{"compound": "Al2Pt3La", "space_group": "P6/mmm, #191", "method": "DFT-PBEsol", "ρλ along the c-axis [10⁻¹⁶ Ω m²]": 6.530}
{"compound": "VF5", "space_group": "Cc, #9", "system": "at 0.5 GPa", "method": "r²SCAN+D3(BJ)", "density ρ [g/cm3]": 3.021, "mean nearest-neighbour distance [Å]": 1.720, "longest F–neighbour distance in the first coordination sphere [Å]": 1.734}